Computed values

Q: What does r2SCAN+rVV10 give for the etch step *InCl2 + Cl2(g) → *InCl2-Cl + Cl (on 1 P), where Cl is shared with In (Cl2 splitting its Cl-Cl bond; once the site has reacted with 2 Cl2) on bare InP(110) (1.47 nm² cell) (remark: the reference surface relaxed to a lower form; the saddle covers only a later part of the step)?
A: The QTAIM charge of the reacting P atom in the transition state is -0.18 e and the QTAIM charge of the reacting In atom in the transition state is 1.46 e.